| compound | space group | theory | me* [m_0] |
|---|---|---|---|
| AsCdGeP | Cc | r²SCAN | 0.07 |
| Ga2Po4Zn | P-42m | r2SCAN+rVV10 | 0.05 |
| LiRuSiTa | F-43m | r²SCAN | 0.37 |
| Ca3Nd2PuN6 | C2/m | r²SCAN | 6.30 |
| O6Rb3Tb2Y | C2/m | r²SCAN | 0.59 |
| Br6GePmTl | P312 | r2SCAN+rVV10 | 1.30 |
| Ag3HfF9 | Cc | r²SCAN | 24.00 |
| Bi2Ca2SeSr2 | I4/mmm | r2SCAN+rVV10 | 0.15 |